First-principles data

InB₃N₃P [Imm2] / rev-vdW-DF2 / mean atomic volume: 13 Å^3/atom
CaB₄O₇ [Cmcm], +3.6% (001) biaxial strain / r²SCAN / direction-averaged hole mass mh (harmonic mean): 2.598 m0 / E_strain: 23.84 meV per atom / avg. in-plane stress (+ = tension): 10.17 GPa
Cs₂PtBi₂ [Cmcm] / PET-OMat-S (machine-learned potential) / isotropic shear modulus μ (Hill approximation): 5.96 GPa / Hill-averaged Young's modulus: 15.64 GPa / Voigt-Reuss-Hill Poisson ratio ν_VRH: 0.311 / longitudinal wave velocity of the polycrystalline aggregate: 1.804 km/s / vt (polycrystal): 0.945 km/s / θD from elastic constants: 89.33 K
Cr₃Au [Pm-3n] / r2SCAN+rVV10 / formation enthalpy: 0.5 eV atom⁻¹